Simulation summary

- Ga$_3$AlP$_2$Sb$_2$ (Cm): rSCAN orientationally averaged effective hole mass (harmonic average) 0.180 mₑ
- PbSnSTe (R3m): optB88-vdW calculated band gap 0.55 eV
- 1T-HfSe2 (P-3m1): DFT-LDA V/N 23.3 A^3/atom
- HfZr3C2N2 (Pmm2), 2 + 2 superlattice: BLYP (remark: doubtful: it includes the strain energy of another functional's geometry) ΔH$_f$ -1.52 eV/atom
- Sb2SeTe2, sheet, two layers, turned 180°, Se over Te: DFT-LDA calculated band gap 0.37 eV
- TiNbMo$_2$ (C2/m): DFT-LDA average DOS within approximately ±0.4 eV of the Fermi level 1.038 states/eV per atom
- Fe2CoNiB4 (Pmm2), 1 + 1 superlattice: PET-OMat-S (machine-learned potential) polycrystalline shear modulus in the Voigt-Reuss-Hill approximation 141.6 GPa, Young's modulus (Voigt–Reuss–Hill average) 361.5 GPa
- HfTiN (Pmn2$_1$): GGA-PBE V/N 14.0 A^3/atom
- Fe$_2$Co$_2$PdPtNi$_2$ (Pmmm), superlattice with 2/2 periodicity: GGA-PBEsol total magnetic moment per atom 1.38 Bohr magnetons per atom
- MoSeS (Pc), superlattice with 2/2 periodicity: GFN1-xTB (tight binding) (remark: doubtful: it relaxed to a cell whose proportions differ from the given one's by over 8%) V/N 18.9 A^3/atom
- LuSc (P-6m2): GGA-PBEsol calculated band gap 0.00 eV
- SrGe$_2$ (P6/mmm): DFT-LDA mass per unit volume 5.369 g/cc, mean NN distance 2.797 Å, lattice parameter a 4.384 Å, c lattice constant 4.328 Å, mean interatomic distance between strontium and its 12 nearest neighbouring atoms 3.330 Å
- GeBi$_2$Te$_4$, two-dimensional crystal: HSE calculated direct band gap 0.885 eV
- GeSSe, two-dimensional crystal, 2L, parallel, top-layer Se over bottom-layer Ge: PBEsol+D3(BJ) (remark: doubtful) work function Φ 5.90 eV
- Ni: rSCAN total magnetic moment per atom 0.72 Bohr magnetons per atom [experiment: saturation moment per atom 0.6 μB (bulk)]
- CdZnSSe (R3m): GGA-PBE ΔH$_f$ -0.68 eV/atom
- Ta$_4$NbVN$_6$ (P-6), superlattice with 1/1 periodicity: DFT-LDA (remark: doubtful: it includes the strain energy of another functional's geometry) ΔH$_f$ -1.51 eV/atom
- trigonal ordered ZnSe0.25S0.25Te0.5 (P3m1, #156), 1 + 1 superlattice: PET-OMat-S (machine-learned potential) ΔH$_f$ -0.57 eV/atom
- Fe$_2$CoPt$_3$NiRh (Pmm2), superlattice with 1/1 periodicity: GGA-PBEsol average DOS within approximately ±0.4 eV of the Fermi level 0.899 states/eV per atom, spin polarisation of the electronic states near the Fermi level -25.26 %, maximum atom-resolved spin moment 3.138 Bohr magnetons
- CdAg (P-6m2), superlattice with 3/3 periodicity: GGA-PBE average DOS within approximately ±0.4 eV of the Fermi level 0.270 states/eV per atom, direction-averaged Drude plasma frequency 7.637 eV, Drude plasma frequency for light polarized in the basal plane 7.568 eV, c-axis unscreened plasma energy 7.775 eV, ρ$_{0λ}$ averaged over transport directions 10.92 10⁻¹⁶ Ω m², ab-plane ρ × λ 10.58 10⁻¹⁶ Ω m²
- ordered W$_{0.5}$Mo$_{0.5}$N (P6$_3$/mmc): MACE-MPA-0 (machine-learned potential) polycrystalline shear modulus in the Voigt-Reuss-Hill approximation 214.9 GPa, Young's modulus (Voigt–Reuss–Hill average) 555.0 GPa, elastic stiffness coefficient c$_{11}$ 721.7 GPa, elastic stiffness coefficient c$_{12}$ 336.8 GPa, elastic stiffness coefficient c$_{13}$ 246.4 GPa, elastic stiffness coefficient c$_{33}$ 895.6 GPa
- ScSbTe$_3$, two-dimensional crystal: r2SCAN+rVV10 (remark: doubtful: it includes the strain energy of another functional's geometry) ΔH$_f$ -0.70 eV/atom
- NiPd (P-6m2), 3 + 3 superlattice: GGA-PBE average DOS within approximately ±0.4 eV of the Fermi level 1.635 states/eV per atom, spin polarisation of the electronic states near the Fermi level -55.29 %, maximum atom-resolved spin moment 0.781 Bohr magnetons
- CdF$_2$, two-dimensional crystal, double layer, interlayer rotation 180°, F at the Cd top site: HSEsol (remark: doubtful) conduction band minimum below the vacuum level 4.86 eV